First-principles data

Formula; System; Functional; Shortest bond from adsorbate N to surface Hf [Å]; Largest change in C-N bond length on adsorption [Å]; Largest change in C-H bond length on adsorption [Å]; Largest change in N-H bond length on adsorption [Å]
HNMe2 adsorbed on bare monoclinic HfO2(-111); coverage 0.76 per nm², intact; r2SCAN+rVV10; 2.37; 0.022; -0.014; 0.012